DFT results

According to HISS, a vacant silicon site neighboring interstitial hydrogen in alpha-quartz SiO2 (net spin 0 μB at charge -1 and 1 μB at charge -2) (remark: a lower electronic state was found; one charge is never the lowest (negative U); other motions may carry the capture; one vibration describes it poorly; from an extrapolated curve; such barriers missed their lab check, and real ones can be far lower) has a Marcus activation energy for hole capture by the defect in charge state -2 of 0.02 eV.